Task: estimate the r2SCAN result for MgRuSi (P-62m, hexagonal).
Answer: density 5.88 g/cm³, energy relative to the most stable decomposition products 65 meV per atom, cohesive energy 4.68 eV atom⁻¹ and density of states at the Fermi level 0.41 per eV per atom

Task: estimate the r2SCAN result for W2AlB2 (Pmmn, orthorhombic).
Answer: E_form -0.3 eV atom⁻¹

Q: What does r2SCAN give for PbScS2 (R-3m, rhombohedral)?
A: The net magnetic moment μ is 0.0 Bohr magnetons per atom.

Q: What does r2SCAN give for the (110) surface of Sr7NdAl4Ta4O24 (P-43m)?
A: The γ_surf is 1.5 J/m².